DFT results

Within r2SCAN+rVV10, a (210)-oriented surface of Ti$_4$CrBi$_2$ (I4/mcm) is found to have an E$_{surf}$ of 1.49 J m⁻².

A (101)-oriented surface of Zr$_5$Si$_3$ (I4/mcm) was studied in r2SCAN meta-GGA, where its E$_{surf}$ equals 1.83 J m⁻².

A (24-1)-oriented surface of Dy$_2$CO (C2/c) was studied in r2SCAN meta-GGA, where its E$_{surf}$ equals 1.09 J m⁻².

Within r2SCAN meta-GGA, the (010) surface of Ca2Pd2Bi (Fdd2) is found to have an E$_{surf}$ of 0.70 J m⁻².

The (211) surface of In4GeSb2Te (I-42m) was studied in r2SCAN+rVV10, where its E$_{surf}$ equals 0.61 J m⁻².

Within r2SCAN meta-GGA, a (-111)-oriented surface of LiNb$_2$O$_5$ (P1) is found to have an E$_{surf}$ of 0.88 J m⁻².

Within r2SCAN meta-GGA, NdAg₈Zn₄(321) surface (I4/mmm) is found to have an E$_{surf}$ of 1.09 J m⁻².

Within r2SCAN meta-GGA, a (0001)-oriented surface of Gd$_6$TeO$_{12}$ (R-3) is found to have an E$_{surf}$ of 0.92 J m⁻².

Within r2SCAN meta-GGA, a (01-12)-oriented surface of Zn$_3$Al$_2$ (R-3m) is found to have an E$_{surf}$ of 0.83 J m⁻².

A (011)-oriented surface of Ta$_3$Mo (Immm) was studied in r2SCAN meta-GGA, where its E$_{surf}$ equals 2.99 J m⁻².

A (01-12)-oriented surface of Sr$_9$Pb$_3$N$_2$ (P-3m1) was studied in r2SCAN meta-GGA, where its E$_{surf}$ equals 0.66 J m⁻².

Within r2SCAN meta-GGA, a (111)-oriented surface of YMoN$_2$ (P-1) (remark: may be polar) is found to have an E$_{surf}$ of 1.26 J m⁻².